[DFT (r2SCAN)] Ti2CoRuPt2Al2 in C222: average distance between Ru and its 12 nearest neighbours = 2.752 Å